{"compound": "NbRhAs2", "space_group": "Pnma", "system": "(100) surface, 8.5 Å film", "method": "HSE06", "calculated E_g [eV]": 0.00}
{"compound": "Pb3S4Sn", "space_group": "P21/m", "system": "(010)-oriented surface, 8.3 Å thick layer", "method": "r2SCAN+rVV10", "calculated E_g [eV]": 1.58}
{"compound": "CaSnGeP2", "space_group": "R3m", "method": "LAK", "calculated E_g [eV]": 0.32}
{"compound": "Zr3RhNi2Ga3", "space_group": "P-62m", "method": "r2SCAN", "calculated E_g [eV]": 0.00}
{"compound": "CdHg2STe2", "space_group": "Imm2", "system": "(100)-oriented surface, 11.2 Å thick layer", "method": "r2SCAN", "calculated E_g [eV]": 0.71}
{"compound": "VCd3Ga3", "space_group": "R-3m", "method": "HSE06", "calculated E_g [eV]": 0.00}
{"compound": "VW5Mo6", "space_group": "Immm", "method": "HSE06", "calculated E_g [eV]": 0.00}
{"compound": "ZnCdSn2S2Cl4", "space_group": "C2/m", "method": "HSE06", "calculated E_g [eV]": 3.16}
{"compound": "F6PbZn", "space_group": "R-3", "method": "vdW-DF2", "calculated E_g [eV]": 2.02}
{"compound": "Bi6LaY5", "space_group": "C2/m", "method": "HISS", "calculated E_g [eV]": 0.00}
{"compound": "HfTa2Se6", "space_group": "C2/m", "method": "HSE06+D3(BJ)", "calculated E_g [eV]": 0.00}
{"compound": "epsilon-Cu3Sn", "space_group": "Pmmn", "system": "(001) surface, 14.3 Å film", "measured": "bulk Cu3Sn (phase not stated): band gap = 0 eV (a metal, no gap)", "method": "HSEsol", "calculated E_g [eV]": 0.00}